Calculated properties

[r2SCAN] Na4NbAlAs4 (I222): V/N = 24.9 A^3/atom